nitrided SiO2 on Si(001), Si dangling bond (backed by three Si, a model of the Pb1 centre) near the interface, 0.6 Å into the Si from interface 2, Fermi level at the VBM of Si, against H2 molecules by r²SCAN (remark: one site in one model; not checked against measurements) => formation energy from the H-passivated site (charge +1) 1.55 eV, formation energy from the H-passivated site (charge 0) 1.18 eV, formation energy from the H-passivated site (charge -1) 1.81 eV
a Si dangling bond (backed by two C and one N) near the interface of nitrided SiO2 on 4H-SiC(11-20), 0.7 Å into the 4H-SiC from interface 2, Fermi level at the VBM of 4H-SiC, against H2 molecules by r²SCAN (remark: one site in one model; not checked against measurements) => formation energy from the H-passivated site (charge +1) 0.67 eV, formation energy from the H-passivated site (charge 0) 1.60 eV, formation energy from the H-passivated site (charge -1) 3.98 eV
near-interface As dangling bond with two As-Ga back bonds in Al2O3/As-terminated GaAs(001), 0.7 Å into the GaAs from interface 1, the upper As-terminated (001) face of GaAs against Al2O3, Fermi level at the VBM of GaAs, against H2 molecules by HSE06 (remark: one site in one model; not checked against measurements) => formation energy from the H-passivated site (charge +1) -0.48 eV, formation energy from the H-passivated site (charge 0) 0.58 eV, formation energy from the H-passivated site (charge -1) 1.24 eV
Si_3≡Si• defect near the interface of the HfO2/SiO2/Si(001) stack, 0.6 Å into the Si from interface 1, the upper (001) face of Si against SiO2, Fermi level at the VBM of Si, against H2 molecules by HSE06 (remark: one site in one model; not checked against measurements) => formation energy from the H-passivated site (charge +1) 1.20 eV, formation energy from the H-passivated site (charge 0) 1.19 eV, formation energy from the H-passivated site (charge -1) 2.00 eV